First-principles data

Q: What does HSE06 on r2SCAN geometries give for a Ga atom (bonded to 4 O; 3.35 Å from the defect) at an O vacancy holding one H (charge -1; as H on metal; the missing O was bonded to 3 In and 1 Ga; nearest metals Ga at 1.5 Å, In at 2.4 Å, In at 2.4 Å, In at 2.5 Å and Ga at 3.6 Å) in a-InGaO (In:Ga = 1:1) (remark: such values missed their lab check; a learned potential made the glass; it may ionize in a larger cell; metals trap two of the electrons, and in HSE06 such forms are almost never as stable as charge +1)?
A: The ⁷¹Ga quadrupole coupling C_Q (eQV_zz/h) is 10.7 MHz.

Q: What does LAK on r2SCAN geometries give for a Ga atom (bonded to 5 O; 2.91 Å from the defect) at interstitial H (charge +1; as a hydroxyl; nearest metals Ga at 2.5 Å, Ga at 2.5 Å, Ga at 2.7 Å, Ga at 2.9 Å and Ga at 3.1 Å) in amorphous Ga2O3 (a-Ga2O3) (remark: such values missed their lab check; a learned potential made the glass)?
A: The ⁷¹Ga quadrupole coupling C_Q (eQV_zz/h) is -20.9 MHz.

Q: What does LAK on r2SCAN geometries give for a Ga atom (bonded to 4 O at 1.80 to 1.91 Å) in amorphous In-Ga oxide (In:Ga = 1:5) (defect-free, quenched sample 4) (remark: such values missed their lab check; a learned potential made the glass)?
A: The ⁷¹Ga quadrupole coupling C_Q (eQV_zz/h) is -17.0 MHz.

Task: estimate the LAK on r2SCAN geometries result for a Ga atom (bonded to 4 O; 3.83 Å from the defect) at an O vacancy (charge 0; the missing O was bonded to 1 In and 2 Ga; nearest metals Ga at 1.7 Å, In at 1.8 Å, Ga at 2.4 Å, Ga at 3.4 Å and Ga at 3.4 Å) in a-InGaO (In:Ga = 1:2) (remark: such values missed their lab check; a learned potential made the glass; it may ionize in a larger cell).
Answer: ⁷¹Ga quadrupole coupling C_Q (eQV_zz/h) 15.9 MHz

Task: estimate the HSE06 on r2SCAN geometries result for a Ga atom (bonded to 4 O; 3.25 Å from the defect) at an O vacancy holding one H (charge +1; as H on metal; the missing O was bonded to 1 In and 3 Ga; nearest metals Ga at 1.9 Å, Ga at 2.1 Å, Ga at 2.5 Å, In at 2.5 Å and Ga at 3.2 Å) in a-In–Ga–Zn–O with cation ratio In:Ga:Zn = 1:4:1 (remark: such values missed their lab check; a learned potential made the glass).
Answer: ⁷¹Ga quadrupole coupling C_Q (eQV_zz/h) 27.0 MHz

Task: estimate the LAK on r2SCAN geometries result for a Ga atom (bonded to 4 O at 1.81 to 1.86 Å) in a-In–Ga–Zn–O with cation ratio In:Ga:Zn = 2:3:1 (defect-free quenched configuration #5) (remark: such values missed their lab check; a learned potential made the glass).
Answer: ⁷¹Ga quadrupole coupling C_Q (eQV_zz/h) 13.6 MHz

Q: What does LAK on r2SCAN geometries give for a Ga atom (with a share of the trapped electrons; neighbours O at 1.92, 1.93 and 1.99 Å; nearest metal Ga at 2.53 Å; 1.47 Å from the defect) at an O vacancy (charge 0; the missing O was bonded to 3 Ga; nearest metals Ga at 1.5 Å, Ga at 1.6 Å, Ga at 2.3 Å, Ga at 3.4 Å and Ga at 3.4 Å) in amorphous Ga-Zn oxide (Ga:Zn = 5:1) (remark: such values missed their lab check; a learned potential made the glass)?
A: The ⁷¹Ga quadrupole coupling C_Q (eQV_zz/h) is 27.5 MHz and the EFG asymmetry parameter η is 0.82.

Task: estimate the LAK on r2SCAN geometries result for a Ga atom (bonded to 4 O at 1.79 to 1.91 Å) (the higher in coupling of 2 such) in a-GaZnO (Ga:Zn = 2:1) (defect-free quenched configuration #7) (remark: such values missed their lab check; a learned potential made the glass).
Answer: ⁷¹Ga quadrupole coupling C_Q (eQV_zz/h) 19.3 MHz